First-principles data

Formula  Space group  System  Method  Remark  Result
NbRu₃Si₂  P4/mmm, #123  Ta-for-Nb substitution, 1 out of 4  HSE12s  -  electronic density of states near the Fermi level (within about 0.4 eV) 0.384 states/eV per atom
rhombohedral barium carbodiimide  -  Ca-for-Ba substitution, 1 out of 12  HSE06  -  calculated width of the largest electronic gap close to E_F 3.330 eV; calculated E_gap (HOMO-LUMO) 3.330 eV
ZrNiInSe₃  Cmcm, #63  neutral antisite Ni on the Zr sublattice, 36-atom host supercell, chemical potentials taken from the elemental phases  optB88-vdW  doubtful: it includes the strain energy of another functional's geometry  E_form 4.38 eV
BaSr2FeO5  -  (010) film, about 12 Å thick (on the ordered crystal's own axes), with Se for the outermost O  vdW-DF-cx  -  largest on-site spin moment 3.381 μB
ZrCoSi  P4/nmm, #129  (100) facet, film 13.0 angstroms in thickness  r2SCAN  -  mean distance to the closest neighbouring atom 2.416 Å; film thickness measured between the outermost atomic centers 11.44 Å; minimum distance between any two atoms 2.237 Å
NiAl₂Ru₂  P4/m, #83  -  r2SCAN  -  electronic density of states near the Fermi level (within about 0.4 eV) 0.573 states/eV per atom
TiCoCuAl  F4̄3m, #216  -  HSE03  -  electronic density of states near the Fermi level (within about 0.4 eV) 0.637 states/eV per atom
GdNi₄As₂  P4₂/mnm, #136  -  PBEsol  -  polycrystalline transverse sound velocity 2.794 km s⁻¹; θ_D from elastic constants 388.4 K
TaW₃S₅Se₃  P3m1, #156  Sb-for-W substitution (site 1 of 3), 1 out of 9  LDA  -  electronic density of states near the Fermi level (within about 0.4 eV) 0.273 states/eV per atom
ZrCo₃Si₂  C2/m, #12  -  r2SCAN  -  a 14.75 Å; b 3.647 Å; cell parameter along the c axis 8.942 Å
Mg₆Pd₂Cu  P3̄m1, #164  (112̄0) facet, film 9.1 angstroms in thickness  r2SCAN  -  mean distance to the closest neighbouring atom 2.655 Å; film thickness measured between the outermost atomic centers 7.516 Å; minimum distance between any two atoms 2.534 Å
Ca4Cu  Pm-3m  Li substituting for Cu, 1 in 8  optB88-vdW  -  ΔE_sub 1.16 eV
HfZr₂N₃  P2₁/m, #11  -  HSE06  -  formation energy per atom -1.83 eV/atom
MgPb₃S₃Se  Cm, #8  (010) facet, film 10.2 angstroms in thickness  r²SCAN+rVV10  -  ionization energy 4.84 eV
Hf₃Pd₄Si₄  Immm, #71  -  vdW-DF-C09  -  formation energy per atom -0.87 eV/atom
Pb₃Sn₂SeTe₄  Imm2, #44  -  PBEsol  doubtful: the gap is so narrow that the bands may be crossed or inverted  calculated smallest valence-to-conduction band gap at the same k-point 0.026 eV
PtPdS₄  P2₁/c, #14  neutral S monovacancy (next to 2 Pd and 1 S), 24-atom host supercell, chemical potentials taken from the elemental phases  LAK  doubtful: it includes the strain energy of another functional's geometry  E_form 1.57 eV
Mo2GaC  -  (10-10) film, about 8 Å thick  r2SCAN  -  electronic density of states near the Fermi level (within about 0.2 eV) 0.752 states/eV per atom
CuInSn  F4̄3m, #216  (110) facet, film 4.5 angstroms in thickness  PBEsol  -  γ_surf 0.73 J m⁻²
Sc₃TiIr₄  P4/mmm, #123  neutral Ti monovacancy, 32-atom supercell  vdW-DF2  -  electronic density of states near the Fermi level (within about 0.4 eV) 0.381 states/eV per atom
Sr₂YAsO₆  R3̄, #148  Si-for-As substitution, 1 out of 4  HSE12s  -  calculated width of the largest electronic gap close to E_F 5.479 eV; calculated E_gap (HOMO-LUMO) 0.000 eV; total spin magnetic moment of the cell 1 μB; largest on-site spin moment 0.150 μB
rock salt barium polonide  -  (110) facet, film 7.5 angstroms in thickness  r²SCAN+D4+SOC  -  ionization energy 3.21 eV
LiBiF4  I41/a  (001) surface, 8.4 Å film  HSE06  -  conduction band minimum below the vacuum level 2.79 eV
Pd₅Cu₇  C2/m, #12  -  HSE06  doubtful: it includes the strain energy of another functional's geometry  formation energy per atom -0.17 eV/atom